DFT results

When a free-standing (111) film of 6 cation layers cut from monoclinic (P21/c) ZrO2 (bare, doped with 1 La for Zr and 1 interstitial H per 49 Å² cell, dopants in the middle layers) is calculated with r2SCAN+rVV10 (remark: not checked against measurements), the average change in bond vectors upon doping, cation layer 1 counted inward from the surface, mean over both sides is 0.03 angstrom, the average change in bond vectors upon doping, cation layer 2 counted inward from the surface, mean over both sides is 0.07 angstrom and the average change in bond vectors upon doping, cation layer 3 counted inward from the surface, mean over both sides is 0.18 angstrom.